{"compound": "K₄CdV₅O₁₅Cl", "space_group": "No. 75", "method": "r²SCAN+SOC", "valence-band spin splitting [meV]": 0.00, "spin splitting ΔCB [meV]": 0.00}
{"compound": "α-Ga2O3", "space_group": "R-3c", "method": "r²SCAN+SOC", "valence-band spin splitting [meV]": 0.00, "valence-band spin-splitting coefficient α [eV Å]": 0.00, "spin splitting ΔCB [meV]": 0.00, "conduction-band spin-splitting constant α [eV Å]": 0.00}
{"compound": "α-LiAlH₄", "method": "r²SCAN+SOC", "valence-band spin splitting [meV]": 0.00, "valence-band spin-splitting coefficient α [eV Å]": 0.00, "spin splitting ΔCB [meV]": 0.00, "conduction-band spin-splitting constant α [eV Å]": 0.00}
{"compound": "Th(SeO₃)(SeO₄)", "space_group": "No. 14", "method": "r²SCAN+SOC", "valence-band spin splitting [meV]": 0.00, "valence-band spin-splitting coefficient α [eV Å]": 0.00, "spin splitting ΔCB [meV]": 0.00, "conduction-band spin-splitting constant α [eV Å]": 0.00}
{"compound": "Rb2Nb2P2S11", "space_group": "P21/m", "method": "r²SCAN+SOC", "valence-band spin splitting [meV]": 0.00, "valence-band spin-splitting coefficient α [eV Å]": 0.00, "spin splitting ΔCB [meV]": 0.00, "conduction-band spin-splitting constant α [eV Å]": 0.00}
{"compound": "BaAlF5", "space_group": "C2/c", "method": "r²SCAN+SOC", "valence-band spin splitting [meV]": 0.00, "valence-band spin-splitting coefficient α [eV Å]": 0.00, "spin splitting ΔCB [meV]": 0.00, "conduction-band spin-splitting constant α [eV Å]": 0.00}
{"compound": "C₂₇H₂₈AsI₂PPd", "space_group": "No. 1", "method": "r²SCAN+SOC", "valence-band spin splitting [meV]": 19, "spin splitting ΔCB [meV]": 13}
{"compound": "bismuth copper nickel selenide BiCuNiSe₃", "space_group": "No. 19", "method": "r²SCAN+SOC", "valence-band spin splitting [meV]": 2, "spin splitting ΔCB [meV]": 16}
{"compound": "RbICl₂", "space_group": "No. 166", "method": "r²SCAN+SOC", "valence-band spin splitting [meV]": 0.00, "valence-band spin-splitting coefficient α [eV Å]": 0.00, "spin splitting ΔCB [meV]": 0.00, "conduction-band spin-splitting constant α [eV Å]": 0.00}
{"compound": "RbPo", "space_group": "No. 55", "method": "r²SCAN+SOC", "valence-band spin splitting [meV]": 0.00, "valence-band spin-splitting coefficient α [eV Å]": 0.00, "spin splitting ΔCB [meV]": 0.00, "conduction-band spin-splitting constant α [eV Å]": 0.00}
{"compound": "Na2PtO3", "space_group": "Fddd", "method": "r²SCAN+SOC", "valence-band spin splitting [meV]": 0.00, "valence-band spin-splitting coefficient α [eV Å]": 0.00, "spin splitting ΔCB [meV]": 0.00, "conduction-band spin-splitting constant α [eV Å]": 0.00}
{"compound": "K7O2I3", "space_group": "Cmmm", "method": "r²SCAN+SOC", "valence-band spin splitting [meV]": 0.00, "valence-band spin-splitting coefficient α [eV Å]": 0.00, "spin splitting ΔCB [meV]": 0.00, "conduction-band spin-splitting constant α [eV Å]": 0.00}
{"compound": "bismuth molybdenum oxide Bi₂MoO₆", "space_group": "No. 121", "method": "r²SCAN+SOC", "valence-band spin splitting [meV]": 3, "spin splitting ΔCB [meV]": 320}
{"compound": "Ca3TeO6", "space_group": "R-3", "method": "r²SCAN+SOC", "valence-band spin splitting [meV]": 0.00, "valence-band spin-splitting coefficient α [eV Å]": 0.00, "spin splitting ΔCB [meV]": 0.00, "conduction-band spin-splitting constant α [eV Å]": 0.00}
{"compound": "barium aluminum sulfide Ba₃Al₂S₆", "space_group": "No. 15", "method": "r²SCAN+SOC", "valence-band spin splitting [meV]": 0.00, "valence-band spin-splitting coefficient α [eV Å]": 0.00, "spin splitting ΔCB [meV]": 0.00, "conduction-band spin-splitting constant α [eV Å]": 0.00}
{"compound": "C₁₂H₆Br₄", "space_group": "No. 15", "method": "r²SCAN+SOC", "valence-band spin splitting [meV]": 0.00, "valence-band spin-splitting coefficient α [eV Å]": 0.00, "spin splitting ΔCB [meV]": 0.00, "conduction-band spin-splitting constant α [eV Å]": 0.00}